DFT results

We ran PBEsol on TaFeSr2O6 in No. 123 (-0.8% uniaxial strain along [100]) (remark: doubtful) and found that its strain energy is 0.818 meV/atom and its σ_uniaxial (tensile > 0) is -2.636 GPa. When PdLi2O2 in No. 71 (+1% biaxial strain in the (100) plane) is calculated with PET-OMat-S (machine-learned potential), the strain energy is 1.009 meV/atom and the mean in-plane stress σ∥ (positive = tensile) is 1.518 GPa.